Calculated properties

| formula | case | theory | remark | result |
|---|---|---|---|---|
| perovskite SrTiO3 with 6 Nd for Sr and 6 Al for Ti in 8 formula units | one quasi-random cell, stress-free, space group Amm2, pseudocubic axes a ≤ b ≤ c | LDA | the same calculation in r2SCAN+rVV10 missed its lab check; omits the quantum motion that keeps real SrTiO3 non-polar | soft-mode frequency (E ∥ a) 177 cm⁻¹; polar soft-mode frequency ωSM along b 158 cm⁻¹; soft-mode frequency (E ∥ c) 158 cm⁻¹; relative contribution of the soft mode to the lattice dielectric constant along a 0.20; soft-mode fraction of the ionic dielectric constant along b 0.20; ratio of the soft-mode dielectric strength to the ionic permittivity along c 0.20 |
| interstitial Ga near the interface of a-SiO2 on a-InGaZnO4 (interface model 2) | 2.3 Å inside a-SiO2 from interface 2, O coordination number 4 (q = +3) and 1 (q = +1) | HSE06 | one site in one model | net spin moment, q = +1 0.00 μB; shortest bond distance from the Ga atom, to a neighbouring O, charge state +1 2.050 angstrom; IAO charge on the gallium atom (q = +1) 0.52 e |